ωB97M-V//ωB97X-D3(BJ) predicts that gaseous MoH4⁺ (quartet, rearranged, cation of: molybdenum tetrahydride) (remark: the doublet is spin-contaminated, so the true gap may differ much) has a relative electronic energy of the doublet state (quartet = 0) of 0.17 eV. r2SCAN-D4//ωB97X-D3(BJ) gives gaseous Fe(CO)3(OH2)⁺ (quartet, cation of: aquatricarbonyliron) (remark: a ground state's spin is unsure) a relative electronic energy of the doublet state (quartet = 0) of -0.18 eV. B2GP-PLYP-D3(BJ)//ωB97X-D3(BJ) gives gaseous Fe(CO)3(NH3)⁺ (quartet, cation of: amminetricarbonyliron) (remark: a ground state's spin is unsure) a relative electronic energy of the doublet state (quartet = 0) of -0.08 eV. PBE0-D3(BJ)//ωB97X-D3(BJ) gives gaseous NbO(OH)⁻ (quartet, anion of: hydroxooxoniobium) (remark: the doublet is spin-contaminated, so the true gap may differ much; a ground state's spin is unsure) a relative electronic energy of the doublet state (quartet = 0) of 0.21 eV. PBE0-D3(BJ)//ωB97X-D3(BJ) predicts that gaseous RuCl(OH)⁺ (quartet, cation of: chloro(hydroxo)ruthenium) (remark: the doublet is spin-contaminated, so the true gap may differ much) has a relative electronic energy of the doublet state (quartet = 0) of 0.48 eV. r2SCAN-D4//ωB97X-D3(BJ) predicts that gaseous CoCp⁺ (quartet, cation of: (cyclopentadienyl)cobalt) (remark: the doublet is spin-contaminated, so the true gap may differ much) has a relative electronic energy of the doublet state (quartet = 0) of 0.28 eV. PBE0-D3(BJ)//ωB97X-D3(BJ) gives gaseous NiO(OH) (name: hydroxooxonickel) (remark: the doublet is spin-contaminated, so the true gap may differ much) a relative electronic energy of the doublet state (quartet = 0) of 0.27 eV. r2SCAN-D4//ωB97X-D3(BJ) predicts that gaseous Nb(OH)2 (name: dihydroxoniobium) (remark: the doublet is spin-contaminated, so the true gap may differ much) has a relative electronic energy of the doublet state (quartet = 0) of 0.47 eV. r2SCAN-D4//ωB97X-D3(BJ) predicts that gaseous Ru(C2H4)⁺ (quartet, cation of: (ethylene)ruthenium) (remark: the doublet is spin-contaminated, so the true gap may differ much) has a relative electronic energy of the doublet state (quartet = 0) of 0.51 eV. PBE0-D3(BJ)//ωB97X-D3(BJ) gives gaseous MoSCl2⁻ (quartet, anion of: dichlorosulfidomolybdenum) (remark: the doublet is spin-contaminated, so the true gap may differ much) a relative electronic energy of the doublet state (quartet = 0) of 0.42 eV. PBE0-D3(BJ)//ωB97X-D3(BJ) predicts that gaseous TaMeCl (name: chloro(methyl)tantalum) (remark: the doublet is spin-contaminated, so the true gap may differ much; a ground state's spin is unsure) has a relative electronic energy of the doublet state (quartet = 0) of 0.14 eV. ωB97M-V//ωB97X-D3(BJ) predicts that gaseous Co(MeCp)(CO)⁺ (quartet, cation of: carbonyl(methylcyclopentadienyl)cobalt) (remark: the doublet is spin-contaminated, so the true gap may differ much; a ground state's spin is unsure) has a relative electronic energy of the doublet state (quartet = 0) of 0.09 eV. B2GP-PLYP-D3(BJ)//ωB97X-D3(BJ) predicts that gaseous MoCpF2 (name: (cyclopentadienyl)difluoromolybdenum) (remark: a ground state's spin is unsure) has a relative electronic energy of the doublet state (quartet = 0) of 0.07 eV. ωB97M-V//ωB97X-D3(BJ) gives gaseous IrF2 (name: iridium difluoride) (remark: the doublet is spin-contaminated, so the true gap may differ much) a relative electronic energy of the doublet state (quartet = 0) of 0.39 eV. r2SCAN-D4//ωB97X-D3(BJ) gives gaseous IrOF3⁻ (quartet, anion of: trifluorooxoiridium) (remark: a ground state's spin is unsure) a relative electronic energy of the doublet state (quartet = 0) of 0.06 eV. ωB97M-V//ωB97X-D3(BJ) predicts that gaseous RuCl3(OH)⁻ (quartet, anion of: trichloro(hydroxo)ruthenium) has a relative electronic energy of the doublet state (quartet = 0) of 0.41 eV. B2GP-PLYP-D3(BJ)//ωB97X-D3(BJ) gives gaseous Ir(O)H⁺ (quartet, cation of: hydridooxoiridium) (remark: the doublet is spin-contaminated, so the true gap may differ much) a relative electronic energy of the doublet state (quartet = 0) of 0.46 eV. r2SCAN-D4//ωB97X-D3(BJ) gives gaseous RhMeF2⁺ (quartet, cation of: difluoro(methyl)rhodium) (remark: the doublet is spin-contaminated, so the true gap may differ much) a relative electronic energy of the doublet state (quartet = 0) of 0.41 eV. PBE0-D3(BJ)//ωB97X-D3(BJ) predicts that gaseous WF3 (name: tungsten trifluoride) (remark: the doublet is spin-contaminated, so the true gap may differ much; a ground state's spin is unsure) has a relative electronic energy of the doublet state (quartet = 0) of 0.31 eV. ωB97M-V//ωB97X-D3(BJ) gives gaseous VO(OMe)⁻ (quartet, anion of: methoxooxovanadium) (remark: the doublet is spin-contaminated, so the true gap may differ much) a relative electronic energy of the doublet state (quartet = 0) of 0.34 eV. B2GP-PLYP-D3(BJ)//ωB97X-D3(BJ) predicts that gaseous Ru(acac)2⁺ (quartet, cation of: bis(acetylacetonato)ruthenium) has a relative electronic energy of the doublet state (quartet = 0) of 0.52 eV. B2GP-PLYP-D3(BJ)//ωB97X-D3(BJ) gives gaseous Ir(MeCp)⁻ (quartet, anion of: (methylcyclopentadienyl)iridium) a relative electronic energy of the doublet state (quartet = 0) of 0.61 eV. B2GP-PLYP-D3(BJ)//ωB97X-D3(BJ) predicts that gaseous NbS (name: niobium monosulfide) (remark: the doublet is spin-contaminated, so the true gap may differ much) has a relative electronic energy of the doublet state (quartet = 0) of 0.40 eV. PBE0-D3(BJ)//ωB97X-D3(BJ) gives gaseous RhHCl2⁺ (quartet, rearranged, cation of: dichlorohydridorhodium) a relative electronic energy of the doublet state (quartet = 0) of 0.31 eV.